Computed values

Calculations on an O atom (bonded to 1 In, 1 Ga and 2 Zn; 3.80 Å from the defect) at interstitial H (charge -1; as a hydroxyl; nearest metals Ga at 2.6 Å, Zn at 2.6 Å, Ga at 2.7 Å, Zn at 2.7 Å and In at 3.0 Å) in a-InGaZnO4 model prepared by cooling at 270 K/ps with LAK on r2SCAN geometries (remark: such values missed their lab check; a learned potential made the glass; it may ionize in a larger cell; metals trap two of the electrons, and in HSE06 such forms are almost never as stable as charge +1; includes a lasting rearrangement of the glass) yield a quadrupole coupling C_Q of ¹⁷O of 3.43 MHz. Calculations on an O atom (bonded to 2 In and 1 Ga; 3.68 Å from the defect) at an O vacancy (charge 0; the missing O was bonded to 1 In and 2 Ga; nearest metals Ga at 1.4 Å, Ga at 2.0 Å, In at 2.1 Å, Ga at 3.4 Å and Ga at 3.4 Å) in amorphous In-Ga oxide (In:Ga = 1:2) with r²SCAN (remark: such values missed their lab check; a learned potential made the glass) yield a quadrupole coupling C_Q of ¹⁷O of 6.41 MHz and a field-gradient asymmetry η of 0.64. Calculations on an O atom (bonded to 1 In and 3 Zn; 3.42 Å from the defect) at interstitial H (charge +1; as a hydroxyl; nearest metals Zn at 2.3 Å, Zn at 2.4 Å, Zn at 2.5 Å, Zn at 2.6 Å and Zn at 2.7 Å) in amorphous In-Zn oxide (In:Zn = 1:3) with r²SCAN (remark: such values missed their lab check; a learned potential made the glass) yield a quadrupole coupling C_Q of ¹⁷O of 2.09 MHz and a field-gradient asymmetry η of 0.38. With r²SCAN, we obtain for an O atom (bonded to 2 In and 2 Ga; to 2 In and 1 Ga without the defect; 2.67 Å from the defect) at interstitial H (charge -1; as a hydroxyl; nearest metals Ga at 2.4 Å, In at 2.6 Å, Zn at 2.7 Å, In at 2.7 Å and In at 2.9 Å) in amorphous phase of In-Ga-Zn-O with 3:1:2 cation stoichiometry (remark: such values missed their lab check; a learned potential made the glass; metals trap two of the electrons, and in HSE06 such forms are almost never as stable as charge +1; includes a lasting rearrangement of the glass; the sign means little, as η is near 1) a quadrupole coupling C_Q of ¹⁷O of 3.13 MHz and a field-gradient asymmetry η of 0.91. With r2SCAN with semicore states, we obtain for an O atom (bonded to 1 In, 1 Ga and 2 Zn at 1.98 to 2.17 Å) in amorphous phase of In-Ga-Zn-O with 1:1:2 cation stoichiometry (defect-free quenched configuration #2) (remark: such values missed their lab check; a learned potential made the glass) a quadrupole coupling C_Q of ¹⁷O of 2.63 MHz. With HSE06 on r2SCAN geometries, we obtain for an O atom (bonded to 2 In and 1 Ga at 1.81 to 2.14 Å) in amorphous phase of In-Ga-Zn-O with 3:1:1 cation stoichiometry (defect-free quenched configuration #3) (remark: such values missed their lab check; a learned potential made the glass) a quadrupole coupling C_Q of ¹⁷O of 5.24 MHz. With r²SCAN, we obtain for an O atom (bonded to 2 In, 1 Ga and 1 Zn at 1.85 to 2.47 Å) in amorphous phase of In-Ga-Zn-O with 1:3:2 cation stoichiometry (defect-free quenched configuration #3) (remark: such values missed their lab check; a learned potential made the glass) a quadrupole coupling C_Q of ¹⁷O of 4.70 MHz and a field-gradient asymmetry η of 0.19. Calculations on an O atom (bonded to 4 Zn; 3.45 Å from the defect) at interstitial H (charge -1; as a hydroxyl; nearest metals Zn at 2.5 Å, Zn at 2.5 Å, Zn at 2.6 Å, Zn at 2.8 Å and Zn at 3.0 Å) in amorphous In-Ga-Zn oxide (In:Ga:Zn = 1:3:6) with r²SCAN (remark: such values missed their lab check; a learned potential made the glass; it may ionize in a larger cell; metals trap two of the electrons, and in HSE06 such forms are almost never as stable as charge +1) yield a quadrupole coupling C_Q of ¹⁷O of -2.47 MHz and a field-gradient asymmetry η of 0.27. Calculations on an O atom (bonded to 3 In and 1 Zn; 1.74 Å from the defect) at interstitial H (charge -1; as a hydroxyl; nearest metals In at 2.6 Å, In at 2.6 Å, Zn at 2.7 Å, In at 2.7 Å and In at 2.9 Å) in non-crystalline In-Zn oxide of metal composition In:Zn = 1:1 with HSE06 on r2SCAN geometries (remark: such values missed their lab check; a learned potential made the glass; it may ionize in a larger cell; metals trap two of the electrons, and in HSE06 such forms are almost never as stable as charge +1; the sign means little, as η is near 1) yield a quadrupole coupling C_Q of ¹⁷O of 2.68 MHz. Calculations on an O atom (of a hydroxyl; neighbours Zn at 2.04 Å (which has 5 O), In at 2.13 Å (6 O), In at 2.47 Å (4 O); H at 0.985 Å; 0.98 Å from the defect) at interstitial H (charge -1; as a hydroxyl; nearest metals Zn at 2.4 Å, In at 2.5 Å, In at 2.6 Å, In at 2.9 Å and In at 3.1 Å) in amorphous In-Ga-Zn oxide (In:Ga:Zn = 5:1:3) with LAK on r2SCAN geometries (remark: such values missed their lab check; a learned potential made the glass; it may ionize in a larger cell; metals trap two of the electrons, and in HSE06 such forms are almost never as stable as charge +1; includes a lasting rearrangement of the glass) yield a quadrupole coupling C_Q of ¹⁷O of -5.05 MHz and a field-gradient asymmetry η of 0.36. With LAK on r2SCAN geometries, we obtain for an O atom (bonded to 1 In, 1 Ga and 1 Zn; 3.68 Å from the defect) at an O vacancy holding one H (charge +1; as H on metal; the missing O was bonded to 2 In and 1 Ga; nearest metals Ga at 1.6 Å, In at 2.1 Å, In at 2.9 Å, In at 3.1 Å and Ga at 3.2 Å) in amorphous In-Ga-Zn oxide (In:Ga:Zn = 4:2:3) (remark: such values missed their lab check; a learned potential made the glass) a quadrupole coupling C_Q of ¹⁷O of 4.46 MHz. With r²SCAN, we obtain for an O atom (neighbours Ga at 1.90 Å (which has 5 O), In at 2.10 Å (6 O), In at 2.13 Å (5 O), Ga at 2.24 Å (5 O); 3.43 Å from the defect) at an O vacancy holding one H (charge +1; as H on metal; the missing O was bonded to 1 In and 2 Ga; nearest metals Ga at 1.8 Å, In at 2.0 Å, Ga at 2.7 Å, Ga at 3.0 Å and In at 3.2 Å) in non-crystalline In-Ga oxide of metal composition In:Ga = 1:1 (remark: such values missed their lab check; a learned potential made the glass) a quadrupole coupling C_Q of ¹⁷O of 2.66 MHz and a field-gradient asymmetry η of 0.73. Calculations on an O atom (bonded to 3 In and 1 Zn; 3.45 Å from the defect) at an O vacancy holding two H (charge +2; as one H on metal and a hydroxyl; the missing O was bonded to 2 In, 1 Ga and 1 Zn; nearest metals In at 1.6 Å, Ga at 2.4 Å, In at 2.5 Å, Zn at 2.8 Å and In at 3.7 Å) in amorphous phase of In-Ga-Zn-O with 4:1:1 cation stoichiometry with LAK on r2SCAN geometries (remark: such values missed their lab check; a learned potential made the glass; the sign means little, as η is near 1) yield a quadrupole coupling C_Q of ¹⁷O of 1.30 MHz. Calculations on an O atom (bonded to 1 In and 2 Ga; 2.74 Å from the defect) at an O vacancy (charge 0; the missing O was bonded to 3 Ga; nearest metals Ga at 1.4 Å, Ga at 1.5 Å, Ga at 2.3 Å, Ga at 2.7 Å and Ga at 3.4 Å) in non-crystalline In-Ga oxide of metal composition In:Ga = 1:5 with LAK on r2SCAN geometries (remark: such values missed their lab check; a learned potential made the glass; includes a lasting rearrangement of the glass) yield a quadrupole coupling C_Q of ¹⁷O of 4.99 MHz. Calculations on an O atom (bonded to 1 In, 1 Ga and 1 Zn; 3.61 Å from the defect) at an O vacancy holding two H (charge 0; as two H on metals; the missing O was bonded to 3 In; nearest metals In at 2.1 Å, In at 2.1 Å, In at 2.1 Å, Ga at 3.2 Å and Zn at 3.7 Å) in amorphous phase of In-Ga-Zn-O with 1:2:1 cation stoichiometry with LAK on r2SCAN geometries (remark: such values missed their lab check; a learned potential made the glass; the sign means little, as η is near 1) yield a quadrupole coupling C_Q of ¹⁷O of 3.87 MHz. With LAK on r2SCAN geometries, we obtain for an O atom (bonded to 4 In; 2.27 Å from the defect) at an O vacancy holding one H (charge -1; as H on metal; the missing O was bonded to 4 In; nearest metals In at 1.7 Å, In at 2.2 Å, In at 2.3 Å, In at 2.6 Å and In at 3.7 Å) in amorphous In-Ga-Zn oxide (In:Ga:Zn = 5:1:6) (remark: such values missed their lab check; a learned potential made the glass; it may ionize in a larger cell; metals trap two of the electrons, and in HSE06 such forms are almost never as stable as charge +1) a quadrupole coupling C_Q of ¹⁷O of -1.93 MHz.